| Formula | System | Functional | Remark | Result |
|---|---|---|---|---|
| aqueous reaction [Ca(C2H4NO2)(H2O)5]+ + H2O ⇄ [Ca(C2H4NO2)(OH)(H2O)5] + H+ | ligand, in any protonation state: glycinate | r2SCAN-D4/SMD//B3LYP-D4 with 12 explicit outer waters | the same calculation in ωB97M-V/SMD missed its lab check; the method's mean absolute error on like measurements is 2.6 log units | pKa at 25 °C 9.6 |
| reaction [Sr(NO3)(H2O)8]⁺ ⇌ [Sr(NO3)(OH)(H2O)6] + H2O + H⁺ in aqueous solution | ligand, in any protonation state: nitrate | ωB97M-V/SMD//B3LYP-D4 with no outer waters and a literature proton hydration energy | this method missed its lab check; the method's mean absolute error on like measurements is 4.1 log units | pKa at 25 °C 17.9; standard Gibbs energy of reaction at 25 °C 102.0 kJ/mol |
| the aqueous equilibrium [Hg(C2H7NO)(H2O)3]²⁺ ⇌ [Hg(C2H7NO)(OH)]⁺ + 2 H2O + H⁺ | ligand, in any protonation state: ethanolamine | DLPNO-CCSD(T)/CBS//B3LYP-D4 plus ωB97M-V/SMD solvation with no outer waters and a literature proton hydration energy | the same calculation in ωB97M-V/SMD missed its lab check; the method's mean absolute error on like measurements is 4.4 log units | pKa at 25 °C -7.3 |
| formation of neutral [Y(C3H2O4)(OH)(H2O)4] and H⁺ from the [Y(C3H2O4)(H2O)5]⁺ cation in water | ligand, in any protonation state: malonate | ωB97M-V/C-PCM//B3LYP-D4 with no outer waters and a literature proton hydration energy | the same calculation in ωB97M-V/SMD missed its lab check | pKa at 25 °C 4.2 |
| reaction [Ce(C2H4NO2)2(H2O)5]⁺ ⇌ [Ce(C2H4NO2)2(OH)(H2O)3] + H2O + H⁺ in aqueous solution | ligand, in any protonation state: glycinate | r2SCAN-D4/SMD//B3LYP-D4 with no outer waters and a literature proton hydration energy | the same calculation in ωB97M-V/SMD missed its lab check; the method's mean absolute error on like measurements is 4.0 log units; Ce's f orbital was held fixed, which can move it by several kJ/mol | pKa at 25 °C 10.8 |
| reaction [Ni(CH2N5)2(H2O)4](aq) ⇌ [Ni(CH2N5)2(OH)(H2O)3]⁻(aq) + H⁺(aq) | ligand, in any protonation state: 5-aminotetrazolate | r2SCAN-D4/SMD//B3LYP-D4 with 12 explicit outer waters | the same calculation in ωB97M-V/SMD missed its lab check; the method's mean absolute error on like measurements is 2.6 log units; a species may have a lower form | pKa at 25 °C 8.5 |
| the aqueous equilibrium [Pt(C2H3N3)(H2O)3]²⁺ ⇌ [Pt(C2H3N3)(OH)(H2O)2]⁺ + H⁺ | ligand, in any protonation state: 1,2,4-triazole | r2SCAN-D4/SMD//B3LYP-D4 with 12 explicit outer waters | the same calculation in ωB97M-V/SMD missed its lab check; the method's mean absolute error on like measurements is 2.6 log units | pKa at 25 °C 1.5 |
| the aqueous equilibrium [Au(C2H3N3)(H2O)3]³⁺ ⇌ [Au(C2H3N3)(OH)(H2O)2]²⁺ + H⁺ | ligand, in any protonation state: 1,2,4-triazole | r2SCAN-D4/SMD//B3LYP-D4 with 12 explicit outer waters | the same calculation in ωB97M-V/SMD missed its lab check; the method's mean absolute error on like measurements is 2.6 log units | pKa at 25 °C -2.9 |
| [Y(C2H7O7P2)(H2O)6]²⁺(aq) + H2O(aq) ⇌ [Y(C2H6O7P2)(H2O)7]⁺(aq) + H⁺(aq) | ligand, in any protonation state: 1-hydroxyethane-1,1-diphosphonate | ωB97M-V/C-PCM//B3LYP-D4 with no outer waters and a literature proton hydration energy | the same calculation in ωB97M-V/SMD missed its lab check | pKa at 25 °C -7.7 |
| aqueous-phase conversion of [TeO(HO2)2(OH)3]⁻ to [TeO2(HO2)2(OH)2]²⁻ with release of H⁺ | ligand, in any protonation state: peroxide | ωB97M-V/SMD//B3LYP-D4 with 12 explicit outer waters plus a DLPNO-CCSD(T) correction found without them | the same calculation in ωB97M-V/SMD missed its lab check; the method's mean absolute error on like measurements is 1.9 log units | pKa at 25 °C 9.1 |
| reaction [Pb(C2H6O7P2)(H2O)3](aq) ⇌ [Pb(C2H5O7P2)(H2O)3]⁻(aq) + H⁺(aq) | ligand, in any protonation state: 1-hydroxyethane-1,1-diphosphonate | LC-ωPBE-D3(BJ)/SMD//B3LYP-D4 with no outer waters and a literature proton hydration energy | the same calculation in ωB97M-V/SMD missed its lab check; the method's mean absolute error on like measurements is 4.1 log units | pKa at 25 °C 8.2 |
| aqueous-phase deprotonation step [Sr(C3H2O4)(H2O)7] → [Sr(C3H2O4)(OH)(H2O)5]⁻ + H2O + H⁺ | ligand, in any protonation state: malonate | LC-ωPBE-D3(BJ)/SMD//B3LYP-D4 with no outer waters and a literature proton hydration energy | the same calculation in ωB97M-V/SMD missed its lab check; the method's mean absolute error on like measurements is 4.1 log units | pKa at 25 °C 20.2 |
| formation of neutral [Ce(C6H5O7)(H2O)6] and H⁺ from the [Ce(C6H6O7)(H2O)6]⁺ cation in water | ligand, in any protonation state: citrate | PBE0-D3(BJ)/SMD//B3LYP-D4 with no outer waters and a literature proton hydration energy | the same calculation in ωB97M-V/SMD missed its lab check; the method's mean absolute error on like measurements is 4.1 log units | pKa at 25 °C 5.1 |
| the aqueous equilibrium [Cd(C6H5O2)(H2O)4]⁺ ⇌ [Cd(C6H4O2)(H2O)3] + H2O + H⁺ | ligand, in any protonation state: catecholate | PBE0-D3(BJ)/SMD//B3LYP-D4 with 12 explicit outer waters | the same calculation in ωB97M-V/SMD missed its lab check; the method's mean absolute error on like measurements is 2.2 log units | pKa at 25 °C 4.2 |
| formation of neutral [Au(C2H8N2)(OH)] and H⁺ from the [Au(C2H9N2)(OH)]⁺ cation in water | ligand, in any protonation state: ethylenediamine | ωB97M-V/SMD//B3LYP-D4 with no outer waters and a literature proton hydration energy | this method missed its lab check; the method's mean absolute error on like measurements is 4.1 log units | pKa at 25 °C 5.6; standard Gibbs energy of reaction at 25 °C 31.9 kJ/mol |
| formation of neutral [Y(C2H5O7P2)(H2O)6] and H⁺ from the [Y(C2H6O7P2)(H2O)6]⁺ cation in water | ligand, in any protonation state: 1-hydroxyethane-1,1-diphosphonate | PBE0-D3(BJ)/SMD//B3LYP-D4 with 12 explicit outer waters | the same calculation in ωB97M-V/SMD missed its lab check; the method's mean absolute error on like measurements is 2.2 log units | pKa at 25 °C 3.9 |